Computed values

LDA predicts that neutral V_Rb in vacancy-ordered double perovskite Rb2TeI6 (space group P4/mnc, tetragonal) (36-atom supercell, referenced to the pure elements) (remark: doubtful: it includes the strain energy of another functional's geometry) has an energy of formation of 4.33 eV.
HISS predicts that a (001) film of Au6Ag5In (about 12 Å thick ({110} on the underlying tetragonal axes), with Hg for the outermost Au) (remark: doubtful) has an electron work function of 4.25 eV.
optPBE-vdW predicts that Co2PtCu2 (space group Immm) has a net magnetic moment μ of 0.67 μB/atom.
HSE predicts that a neutral I vacancy (next to 3 Ge) in a sheet of SrGe2I6 (27-atom cell) has a valence band maximum below the vacuum level of 4.77 eV.
TM predicts that Ti_Hf in ZnNiPtHf (space group F-43m, cubic) (25% Ti-doped) has an electronic density of states near the Fermi level (within about 0.4 eV) of 0.625 states/eV per atom.
SOGGA predicts that MnAcOTe2 (space group C2/m, monoclinic) (remark: not the ground state) has an electronic density of states near the Fermi level (within about 0.4 eV) of 0.350 states/eV per atom, a spin polarization P close to the Fermi level of 34.59 % and a largest local magnetic moment (spin contribution) of 3.958 μ_B.
mBEEF gives a neutral Ir interstitial in SrIr2Si2 (space group I4/mmm) (25-atom cell) an electronic density of states near the Fermi level (within about 0.4 eV) of 0.245 states/eV per atom.
r2SCAN+D3(BJ) gives NbHf2Se2Te4 (space group P3m1, trigonal) an a of 3.789 angstrom and a c-axis lattice parameter of 19.87 angstrom.